DFT results

diamond cubic Si (space group #227), Al_Si–Al_Si pair, net magnetization 1 μB (q = -1), 0 μB (q = -2); HISS (remark: the pair isn't bound at some charges; such values missed their lab check); emission width at 0 K (hole capture at charge -2): 0.19 eV
perovskite-type SrTiO3/BaZrO3 superlattice with (111) interfaces, alternating blocks of 2 and 2 cation layers, unstressed cell, SG P1; HSE06 on r2SCAN+rVV10 geometries (remark: not checked against measurements); theoretical band gap: 3.88 eV
Ga1 N1 (space group #186), P replacing N at an edge-type threading dislocation with an a-type Burgers vector, Burgers vector 1/3⟨11-20⟩, line along [0001], glide plane (1-100), core structure: 8 ring, one defect per 10.4 Å of line; r2SCAN; distance from P to its nearest atom (at the core, charge 0): 1.78 Å; Löwdin charge of P (at the core, charge 0): 0.34 e; distance of its best site from the core's centre (charge 0): 1.9 Å; excess Voronoi volume of its best site in the clean core (charge 0): 4.4 %
reconstruction of clean monoclinic HfO2(001) in which S was then put in place of O at 2.8 per nm², recoil ejection of Hf from the surface, kick along the outward normal to the Hf atom, which has 4 Hf-O and 2 Hf-S bonds to the surface and lies 1.16 Å below the highest atom, 1.06 nm² cell at 0 K, one trajectory after a recoil of 16.98 eV, the departing fragment being the kicked atoms with any ligands that hung on them, less any that have broken away; r2SCAN molecular dynamics; force pulling the departing fragment back (at 13.77 fs): 5.90 eV/Å; force pulling the departing fragment back (at 25.47 fs): 5.05 eV/Å; force pulling the departing fragment back (at 40.96 fs): 3.68 eV/Å; force pulling the departing fragment back (at 58 fs): 2.28 eV/Å; force pulling the departing fragment back (at 72.98 fs): 3.89 eV/Å; force pulling the departing fragment back (at 93.98 fs): 5.04 eV/Å